## C7 Ta4 Zr3 [P1, no. 1], neutral vacant Ta site (Va_Ta) (site 3 of 4), 42-atom supercell, elemental reference states
DFT-HSE06 results
remark: doubtful: it includes the strain energy of another functional's geometry
energy of formation: 6.18 eV

## Ag1 Ga3 Pd1 Rh1 Y3 [P-6, no. 174]
DFT-r2SCAN results
D_calc: 7.380 g/cm3
mean nearest-neighbor separation: 2.762 Å
length of lattice vector a: 7.351 Å
unit-cell edge length c: 3.813 Å
mean separation ⟨d⟩ between palladium and its 9 closest neighbors: 2.871 Å
mean separation ⟨d⟩ between silver and its 9 closest neighbors: 2.935 Å

## Al1 As1 Ga2 P2 [C222_1, no. 20]
GFN1-xTB (tight binding) results
volume per atom: 22.3 Å3/atom

## ruthenium diboride, (100)-cut slab, about 10 Å thick, with iridium in place of the outermost ruthenium
rVV10 results
work function Φ: 5.36 eV

## La1 N2 V1 [P3_121, no. 152]
DFT-PBEsol results
density of states within about 0.4 eV of the Fermi energy: 0.611 states/eV per atom
Voigt–Reuss–Hill shear modulus: 59.75 GPa
Young's modulus E in the Hill approximation: 158.0 GPa
single-crystal elastic constant C11: 213.8 GPa
single-crystal elastic constant C12: 100.1 GPa
single-crystal elastic constant C13: 113.7 GPa

## Mg2LaInSi [I4mm], (100) surface, 6.6 Å film
DFT-r2SCAN results
E_surf: 1.08 J m⁻²

## BaMn3As3 [P63/m], (10-10) surface, 15.0 Å film
DFT-r2SCAN results
remark: doubtful
work function Φ: 3.01 eV

## (100) Ba1 Cu1 F1 Se1 surface [P4/nmm, no. 129], 6.2 Å slab
DFT-HSE06 results
computed E_gap: 2.02 eV
experiment: Ba1 Cu1 F1 Se1 (P4/nmm): band gap 3.0 eV (298 K, bulk, undoped)

## Co5 Ir1 V6 [Immm, no. 71]
PET-OMat-S (machine-learned potential) results
bulk modulus K: 191 GPa

## (100) Co1 Sc2 Si2 surface [P4/mbm, no. 127], 9.1 Å slab
r2SCAN+rVV10 results
work function Φ: 3.54 eV

## Au4 Ge4 La1 Y3 [C2/m, no. 12]
DFT-HSE06 results
computed E_gap: 0.00 eV

## Zr5InPb3 [P63/mcm], Cd substituting for In, 1 in 4
DFT (LDA) results
remark: doubtful: it includes the strain energy of another functional's geometry
substitution energy E_sub: 0.39 eV